{"formula": "fcc Ir symmetric tilt GB (Σ = 25, GB plane (534), tilt axis [11-2])", "xc": "PBEsol", "remark": "the same calculation in r2SCAN missed its lab check", "grain boundary energy [J/m²]": 1.715}
{"formula": "the (20-25)[1-210] symmetric tilt grain boundary in hcp Ru", "xc": "r2SCAN", "remark": "this method missed its lab check", "grain boundary energy [J/m²]": 1.592, "excess volume per area [Å]": 0.17}
{"formula": "Σ53 (6-41)[11-2] symmetric tilt grain boundary in CsCl-type IrAl", "xc": "r2SCAN", "remark": "not checked against measurements", "grain boundary energy [J/m²]": 1.624, "excess volume per area [Å]": 0.51}
{"formula": "Σ3 (112)[1-10] symmetric tilt grain boundary in bcc W", "xc": "r2SCAN", "remark": "this method missed its lab check", "grain boundary energy [J/m²]": 0.831, "excess volume per area [Å]": 0.09}